DFT results

At the r2SCAN level, a vacancy of Ru in amorphous Ru37Ta37N26 (mean over sites) (remark: not checked against measurements; a learned potential made the glass; only 2 sites gave a value; sites were chosen for an easy hop of the host's atom) shows a barrier for a neighbouring Ru atom to hop in of 1.46 eV. According to r²SCAN ΔSCF on r²SCAN+rVV10 geometries, an O atom (in OS; bonded to S, and to Si of the surface) of reacted SOCl2 (split into OS (on Si) and 2 × Cl (on Si)) on Si(100)-p(2×2) (clean, buckled dimers) (θ = 0.85 nm⁻²) (remark: not checked against measurements; other products may be lower) has a core-level O 1s binding-energy shift (relative to O bonded to S in gaseous SOCl2) of -2.79 eV, an initial-state part of the O 1s shift (relative to O bonded to S in gaseous SOCl2) of -0.39 eV and a final-state (screening) part of the O 1s shift (relative to O bonded to S in gaseous SOCl2) of -2.40 eV. According to r²SCAN+rVV10, initially bare TiN(100), after adsorbing 16.8 F per nm² (0.71 nm² cell) (remark: a rebuilt layer, which a real surface needn't reach; the slab may be too thin) has a number of broken back bonds in the cell of 16. At the scalar-relativistic r²SCAN level, the zirconium–antimony neutral-atom pair in isolation (lowest electronic state found, unrestricted calculation) shows a net number of unpaired spins (1.5 Å apart) of 3, a net number of unpaired spins (1.6 Å apart) of 3, a net number of unpaired spins (1.8 Å apart) of 3, a net number of unpaired spins (2 Å apart) of 1, a net number of unpaired spins (2.2 Å apart) of 1 and a net number of unpaired spins (2.4 Å apart) of 1. According to r²SCAN+rVV10, the reaction GeH4 → GeH3* + H* (with the H going to the surface's N or O, opening one of the surface's Si-N bonds) on amorphous Si$_2$N$_2$O functionalized with NH$_2$ at 1.7/nm², OH at 3.4/nm² and NH at 3.4/nm² (1.18 nm² supercell) (remark: this method missed its lab check on barriers; an unconfirmed saddle; its edge-sharing tetrahedra may be unusually reactive; one patch of a glass that a learned potential made; the slab has a lower form) has an activation barrier (from the adsorbed state) of 1.82 eV and a transition-state energy (relative to the separated reactants) of 1.53 eV. At the r²SCAN+rVV10//rev-vdW-DF2 level, an adlayer of atomic F on Si/Ti-terminated C54-TiSi2(131) (axes a < b < c) (1.11 nm² cell) (remark: not checked against measurements) shows a mean formation energy per adsorbate (0.9 per nm², against F2(g)) of -4.88 eV, a mean formation energy per adsorbate (3.6 per nm², against F2(g)) of -4.60 eV, a mean formation energy per adsorbate (5.4 per nm², against F2(g)) of -4.40 eV, a mean formation energy per adsorbate (7.2 per nm², against F2(g)) of -4.28 eV, a mean formation energy per adsorbate (9.0 per nm², against F2(g)) of -4.25 eV and a mean formation energy per adsorbate (10.9 per nm², against F2(g)) of -4.22 eV. According to PBEsol + defect scattering theory, Si on Os's site in OsSi in Pm-3m (remark: not checked against measurements; spin-orbit coupling would change it) has a residual resistivity in the dilute limit of 10.0 μΩ cm per at.%. At the LAK ΔSCF on r²SCAN geometries level, an N atom (bonded to 1 N at 1.34 Å and 3 Ti at 1.94 to 2.01 Å; 2.6 Å from the defect's centre; 0.3 Å into the electrode from the electrode's outer plane) at interstitial F (2.3 Å into the electrode from the electrode's outer plane) in a stack of a-HfO$_2$ between two TiN(001) contacts (5.2 extra O/nm²) (remark: atoms' shifts narrowly missed their lab check; one small model of the interface; the stack has a lower, rebuilt form; includes a wider rearrangement of the stack; atoms move off their sites; a lower structure may be missing) shows a core-level N 1s binding-energy shift (relative to the same atom without the defect) of 0.46 eV. At the r2SCAN level, an In atom (bonded to 5 O; 3.34 Å from the defect) at interstitial H (charge -1; as H on metal; nearest metals Ga at 1.6 Å, Zn at 1.7 Å, In at 3.3 Å, Ga at 3.4 Å and In at 3.4 Å) in low-density a-InGaZnO$_4$ model with ρ = 5.24 g·cm⁻³ (remark: such values missed their lab check, which had only other elements; a learned potential made the glass; usually not the lowest form at this charge) shows a quadrupole coupling C_Q of ¹¹⁵In of -52 MHz and a field-gradient asymmetry η of 0.57. At the transition-state theory on optB88-vdW//r²SCAN+rVV10 level, tetrakis(dimethylamido)hafnium adsorbed on a full inhibitor layer of ethanol (bound by EtOH → C2H5O* + ½ H2; 4.2 per nm²), less one molecule per cell, on Pt (111), bare (A = 1.67 nm², P = 10 Pa) (remark: not checked against measurements; with estimated vibrations) shows a log10 of the equilibrium fractional coverage by the intact molecule, ignoring reactions (250 °C) of -4.0. According to r²SCAN+rVV10, orthorhombic antipolar Hf$_{0.5}$Zr$_{0.5}$O$_2$ (space group No. 61, Pbca) containing barium on 6.25% of its cation sites and charge-balancing oxygen vacancies on 3.12% of its O sites (zero stress, one Hf$_{15}$Zr$_{15}$Ba$_2$O$_{62}$ special quasirandom structure (SQS)) has an effective coordination number of Ba of 7.1, a mean bond length of Ba of 2.632 Å, an effective coordination number of Hf of 6.6, a mean bond length of Hf of 2.125 Å, an effective coordination number of Zr of 6.5 and a mean bond length of Zr of 2.142 Å. According to r2SCAN, a Ga atom (bonded to 4 O at 1.79 to 1.88 Å) (the lower in coupling of 2 such) in amorphous indium gallium zinc oxide with an atomic ratio of In:Ga:Zn = 2:3:1 (sample 2, generated by quenching, no defect introduced) (remark: such values missed their lab check; a learned potential made the glass) has a quadrupole coupling C_Q of ⁷¹Ga of -23.1 MHz and a field-gradient asymmetry η of 0.30. At the DD-PBE0 on HSE06 geometries level, a phosphorus-on-silicon substitution in beta-trisilicon tetranitride in P6$_3$/m (charge 0, spin 1/2, about C1 symmetry, nucleus: N with 1 P at 1.68 Å and 2 Si at 1.74 to 1.76 Å, 1.68 Å from the atom with the most spin) (remark: this charge is never the stable one) shows an isotropic ¹⁴N hyperfine coupling a of 52.4 MHz, an axial ¹⁴N hyperfine coupling b (A∥ = a + 2b) of 2.24 MHz, a quadrupole coupling eQVzz/h of ¹⁴N of -2.85 MHz and a net spin on the atom (in its Voronoi cell) of 0.076 electrons. According to dielectric-dependent range-separated hybrid r²SCAN, F-for-S substitution in a freestanding 2H-phase MoS$_2$ monolayer (remark: such values missed their lab check) has a transition level above valence band (+1/0) of 1.45 eV, a transition level below conduction band (+1/0) of 1.31 eV, a transition level relative to the vacuum level (+1/0) of -5.21 eV, a transition level above valence band (0/-1) of 2.56 eV, a transition level below conduction band (0/-1) of 0.19 eV and a transition level relative to the vacuum level (0/-1) of -4.10 eV. At the optB88-vdW//r²SCAN+rVV10 level, an inhibitor layer of pentanenitrile (bound by BuCN → C5H8N* + ½ H2) on W (110), bare (1.48 nm² supercell) (remark: r2SCAN+rVV10 missed its lab check on layers' densities and losses) shows a saturation coverage (until sites run out or further molecules gain over 2.0 eV less than the first) of 2.7 molecules per nm². At the r²SCAN + harmonic transition-state theory level, an N vacancy near the interface of Si$_3$N$_4$ on the polar faces of GaN (1.5 Å into the amorphous Si3N4 from interface 1, the Ga face, (0001), of GaN against Si3N4, total charge +1, reaction: the N vacancy + H2 → 2 H on its cations) (remark: one path at one site in one model; the bonds that change differ from those named; only H's modes are counted; no tunnelling; not checked against measurements) shows a kinetic isotope effect on the forward rate, hydrogen over deuterium (at 125 °C) of 2.7, a kinetic isotope effect on the forward rate, hydrogen over deuterium (at 400 °C) of 2.2, a kinetic isotope effect on the reverse rate, hydrogen over deuterium (at 125 °C) of 2.1 and a kinetic isotope effect on the reverse rate, hydrogen over deuterium (at 400 °C) of 1.6. According to rev-vdW-DF2, a single Pt dopant replacing a host atom 2.2 Å under the Ir(111) surface (remark: this method missed its lab check on pure metals) has a substitution energy (Pt taken from solid Pt, Ir returned to solid Ir) of 0.28 eV and a segregation energy (from the like site 4.4 Å deep, negative if this site is favored) of 0.07 eV. At the r²SCAN + T-matrix and Boltzmann transport level, a ruthenium-on-silicon substitution in zinc-blende Ge$_{0.5}$Si$_{0.5}$ (ordered model, charge q = 0, n$_{def}$ = 1×10²⁰ cm⁻³) (remark: this method missed its lab check; the real, disordered material conducts heat much less well) shows a lattice thermal conductivity at 300 K (free paths limited by boundaries to 20 nm) of 8.10 W/(m K), a lattice thermal conductivity at 300 K (free paths limited by boundaries to 100 nm) of 17.0 W/(m K) and a lattice thermal conductivity at 300 K (free paths limited by boundaries to 1000 nm) of 31.5 W/(m K). According to optB88-vdW//rev-vdW-DF2, Nb(CH$_3$)$_2$Cl* → Nb(CH$_3$)Cl* + CH$_3$* on Si-terminated NbSi$_2$(10$\bar{1}$2) (remark: the same calculation in rev-vdW-DF2 missed its lab check; the surface itself rearranges) has an activation barrier from the adsorbed reactant of 0.46 eV. According to ωB97M-V/SMD//B3LYP-D4, the aqueous cleavage of the Si-Ge bond of Si(GeH3)(OH)2-GeH3 (a cluster model of SiGe) by two HF (3 further explicit waters, etchant at 1 mol/L, its parts already together, associative path) (remark: this method missed its lab check) has a Gibbs energy of the product complex relative to the separated reactants (25 °C) of -96.5 kJ/mol. At the r2SCAN level, a W atom (bonded to 2 O at 2.10 to 2.14 Å and 6 W at 2.66 to 3.29 Å; in the electrode's outer plane) in a stack of monoclinic HfO2(010) between W(110) electrodes (remark: one small model of the interface) shows a Bader charge of W (ground state) of 0.51 e. At the HSE06 level, B on C's site next to P on Si's site in 3C-SiC in F-43m (in its lowest form at each charge) (remark: not checked against measurements) shows a transition level above valence band (+1/0) of 0.19 eV, a pressure coefficient of the transition level's height above the valence band (+1/0) of 1 meV/GPa and a pressure coefficient of the transition level's depth below the conduction band (+1/0) of -4 meV/GPa. At the HSE06 on r²SCAN+rVV10 geometries level, a free-standing (100) film of 4 cation layers cut from polar orthorhombic (Pca21) HfO2 (polar axis c, with 2 H2O taken up on each face per 25 Å² cell) (remark: not checked against measurements; sensitive to the arrangement of H) shows a magnitude of the difference between its faces' vacuum levels of 0.00 eV and a change in ionisation energy from the bare film (from the bulk band edge, mean of both faces) of -2.08 eV. According to PBEsol, wurtzite GaN doped with Hf (6.25% of cation sites), charge-compensated by cation vacancies (2.08% of cation sites) (zero stress, one Ga$_{44}$Hf$_3$N$_{48}$ special quasirandom structure (SQS)) (remark: not checked against measurements) has an electromechanical coupling kt² of 2.2 %.